Calculated properties

Within r2SCAN, Mn2Fe2GaGe (space group P3m1, No. 156) is found to have a volume of 12.9 Å³ per atom.

Within r2SCAN, Zr3MoN6 (space group C2/m, No. 12) is found to have a net magnetic moment of 0.00 μB per atom.

Within r2SCAN, CsAg (space group Pm-3m, No. 221) is found to have a calculated band gap of 0.00 eV.

Within r2SCAN+rVV10, La2RuZn2Si3 (space group Amm2, No. 38) is found to have a shear modulus of 45.7 GPa and a Young's modulus of 118 GPa.

Within r2SCAN+rVV10, Ba2MoN2 (space group R-3, No. 148) is found to have a largest atomic moment of 0.02 μB, a magnetisation of 0.00 T and a size of the spin polarisation at Fermi level of 0.00 %.

Within r2SCAN+rVV10, In2GeSe5 (space group C2221, No. 20) is found to have a density of 5.12 g/cm³, an energy above competing phases of 15 meV/atom and a cohesive energy of 3.38 eV/atom.

a TeO2(001) slab (space group P21/m, No. 11) was studied in r2SCAN+D4, where its surface energy equals 0.19 J/m².

Within r2SCAN, FeCoAl2 (space group I4/mmm, No. 139) is found to have a density of 5.88 g/cm³, an energy above competing phases of 25 meV/atom, a cohesive energy of 4.51 eV/atom and a states at Fermi level of 0.22 per eV per atom.

Na7AgPd4Te7Se (space group Cm, No. 8) was studied in HSE06, where its calculated band gap equals 0.79 eV.

AgV5O13 (space group C2/m, No. 12) (spin polarization neglected) was studied in r2SCAN+U+rVV10, where its formation energy equals -2.11 eV per atom.

NaAlPo2 (space group I-42d) was studied in r2SCAN, where its density equals 5.26 g/cm³, its energy above competing phases equals 15 meV/atom and its cohesive energy equals 2.84 eV/atom.

Within r2SCAN+rVV10, In2V2Te5 (space group P63/mmc, No. 194) is found to have a largest atomic moment of 2.14 μB, a magnetisation of 0.00 T, a size of the spin polarisation at Fermi level of 0.00 % and a lead of parallel spins over the best other order of -23 meV per magnetic atom.

Zr2CuSi (space group I-4m2, No. 119) was studied in PET-OMat, harmonic, on a structure that the potential relaxed and DFT didn't, where its lowest optical phonon at Γ (negative if imaginary) by a learned potential equals 71 cm⁻¹, its highest phonon at Γ without the LO shift by a learned potential equals 346 cm⁻¹, its lowest phonon among the waves that double the cell (negative if imaginary) by a learned potential equals -23 cm⁻¹, its most imaginary phonon (negative, or 0 if there is none) by a learned potential equals -23 cm⁻¹ and its top of the phonon spectrum by a learned potential equals 349 cm⁻¹.

Within r2SCAN+U, a NiFe2O4(001) slab (space group Pmma, No. 51) (remark: may be polar) is found to have a surface energy of 1.40 J/m².

Within r2SCAN, a GeS2(310) slab (space group Ibam, No. 72) is found to have a surface energy of 0.04 J/m².

Within r2SCAN, K2SiO3 (space group Cmcm) is found to have a density of 2.59 g/cm³ and a cohesive energy of 5.00 eV/atom. In experiments on K2SiO3 (phase not stated), the density is 2.27 g/cm³.

Hf2Zn (space group I4/mmm, No. 139) was studied in r2SCAN, where its shear modulus equals 65.3 GPa and its Young's modulus equals 165 GPa.

Within r2SCAN+U, HfV2O5 (space group P21/c, No. 14) is found to have a largest atomic moment of 1.44 μB, a magnetisation of 0.00 T and a lead of parallel spins over the best other order of -6 meV per magnetic atom.

lime (CaO) was studied in r2SCAN, where its density equals 3.38 g/cm³, its energy above competing phases equals -965 meV/atom and its cohesive energy equals 5.68 eV/atom. In experiments on it, the density is 3.32 g/cm³ (lime, cubic) and the cohesive energy is 5.505 eV per atom.

Within r2SCAN, Sr4SnO5 (space group P21/m, No. 11) is found to have a calculated least direct gap of 1.88 eV.

Within rev-vdW-DF2, La12Cu5Si3BSe12S16 (space group P1, No. 1) is found to have a volume of 23.1 Å³ per atom.

Within r2SCAN+rVV10, a KNbSe2(10-11) slab (space group R3m, No. 160) (remark: may be polar) is found to have a surface energy of 0.79 J/m².

LaBiOSeS (space group P4/nmm, No. 129) was studied in vdW-DF3-opt2, where its volume equals 23.9 Å³ per atom.

Within r2SCAN+U+rVV10, YTiAsO6 (space group P312, No. 149) is found to have a volume of 11.5 Å³ per atom.

ZnPdScF7 (space group P-1) was studied in r2SCAN+rVV10, where its volume equals 12.6 Å³ per atom.

Within r2SCAN, YMo2N5 (space group Cmce, No. 64) is found to have a net magnetic moment of 0.00 μB per atom.

SrNbO2 (space group I4/mmm, No. 139) was studied in r2SCAN, where its formation energy equals -2.61 eV per atom.

Zn2O(CN2) (space group P-4m2, No. 115) was studied in r2SCAN+rVV10, where its density equals 4.20 g/cm³, its energy above competing phases equals 16 meV/atom and its cohesive energy equals 4.57 eV/atom.

Within r2SCAN+rVV10, an InSn2Sb(012) slab (space group Pmmn, No. 59) is found to have a surface energy of 0.72 J/m².

The (011) surface of Ni3Pt4 (space group Immm) was studied in r2SCAN, where its surface energy equals 1.75 J/m².

Within r2SCAN+U+rVV10, BiFe3O6 (space group C2/c) is found to have a net magnetic moment of 0.00 μB per atom.

Within r2SCAN+U+rVV10, Mg4Co8Si16O39(CN)F9 (space group P1) is found to have a density of 2.84 g/cm³ and an energy above competing phases of 53 meV/atom.